| crystal | case | functional | remark | result |
|---|---|---|---|---|
| amorphous Si3N4 with 4.3 NH2 and 4.3 NH per nm² | tetraisopropoxohafnium adsorbed on a full inhibitor layer of acetic acid (bound by AcOH + NH2* → C2H3O2* + NH3; 4.3 per nm²), 1.16 nm² cell, gas at 10 Pa | transition-state theory on rev-vdW-DF2//r2SCAN+rVV10 | not checked against measurements; crowded by its periodic images; one patch of a glass that a learned potential made; the slab has a lower form; with estimated vibrations | log10 θ_mol,eq (fractional, non-reactive) at 250 °C -11.8 |
| a-HfO2 with an OH site density of 6.7 sites/nm² | methylsilane adsorbed, 1.19 nm² cell, gas at 10 Pa | transition-state theory on ωB97M-V//r2SCAN+rVV10 | not checked against measurements; one patch of a glass that a learned potential made | log10 θ_mol,eq (fractional, non-reactive) at 250 °C -5.8 |
| methylated amorphous SiO2 (a model of SiOCH), with 2.8 Si-CH3 and 1.4 OH per nm² | RuO4 adsorbed on a full inhibitor layer of (dimethylamino)trimethylsilane (bound by SiMe3(NMe2) + H* → SiC3H9* + C2H7N; 0.7 per nm²), 1.45 nm² cell, gas at 10 Pa | transition-state theory on optB88-vdW//r2SCAN+rVV10 | not checked against measurements; one patch of a glass that a learned potential made; the slab may have a lower form; with estimated vibrations | log10 θ_mol,eq (fractional, non-reactive) at 250 °C -5.5 |
| bare Ru(0001) | (cyclopentadienyl)tris(dimethylamido)hafnium adsorbed on a full inhibitor layer of methanesulfonic acid (bound by MeSO3H → CH3SO3* + ½ H2; 5.7 per nm²), less one molecule per cell,, 1.57 nm² cell, gas at 10 Pa | transition-state theory on optB88-vdW//r2SCAN+rVV10 | not checked against measurements; with estimated vibrations | log10 θ_mol,eq (fractional, non-reactive) at 250 °C -7.7 |
| a-Ta2O5 with an OH site density of 4.7 sites/nm² | tetrakis(dimethylamido)hafnium adsorbed, 1.27 nm² cell, gas at 10 Pa | transition-state theory on ωB97M-V//r2SCAN+rVV10 | not checked against measurements; one patch of a glass that a learned potential made; the slab has a lower form | log10 θ_mol,eq (fractional, non-reactive) at 250 °C 0.0 |
| pristine Mo(110) | MoCl5 adsorbed on a full inhibitor layer of diethyl sulfide (bound by Et2S → C2H5S* + C2H5*; 2.6 per nm²), 1.54 nm² cell, gas at 10 Pa | transition-state theory on rev-vdW-DF2//r2SCAN+rVV10 | not checked against measurements; the inhibitors move aside, over an unknown barrier; with estimated vibrations | log10 θ_mol,eq (fractional, non-reactive) at 400 °C 0.0 |
| pristine Ta(110) | MoCl5 adsorbed, 1.23 nm² cell, gas at 10 Pa | transition-state theory on r2SCAN+rVV10 | a lower, reacted state exists | log10 θ_mol,eq (fractional, non-reactive) at 250 °C 0.0 |
| a-Al2O3 with an OH site density of 7.2 sites/nm² | MoCl5 adsorbed on a full inhibitor layer of ethanethiol (bound by EtSH + OH* → C2H5S* + H2O; 4.5 per nm²), 1.11 nm² cell, gas at 10 Pa | transition-state theory on rev-vdW-DF2//r2SCAN+rVV10 | not checked against measurements; one patch of a glass that a learned potential made; the slab has a lower form; with estimated vibrations | log10 θ_mol,eq (fractional, non-reactive) at 400 °C -8.3 |